Computed values

Within RPBE ΔSCF on r2SCAN+rVV10 geometries, a surface Ru atom (bonded to H, O and 9 Ru; 1.1 Å below the adsorbate-free surface's top heavy atom; one of 3 alike) beside reacted SiH(NMe2)3 (split into C6H18N3Si (on O) and H (on Ru)) on (0001) face of ruthenium with 25% of its hcp hollows filled by oxygen in a 2×2 superstructure (surface concentration Γ = 0.99 nm⁻²) (remark: its lab check passed, but had no case like this; other products may be lower) is found to have a core-level Ru 3d5/2 binding energy (from the Fermi level, calibrated to one measured line) of 280.04 eV and a core-level Ru 3d5/2 binding-energy shift (relative to the substrate's own line) of 0.04 eV. A surface Ru atom (bonded to 6 Al and 4 Ru, and to P of the adsorbate; level with the adsorbate-free surface's top heavy atom; one of 2 alike) beside reacted PCl3 (split into P (on Al and Ru) and 3 × Cl (on Al and Ru)) on bare RuAl (110) substrate (surface concentration Γ = 1.00 nm⁻²) was studied in PBEsol ΔSCF on r2SCAN+rVV10 geometries (remark: its lab check passed, but had no case like this; its calibration, in a metal, may not carry over; other products may be lower), where its core-level Ru 3d5/2 binding energy (from the Fermi level, calibrated to one measured line) equals 279.01 eV.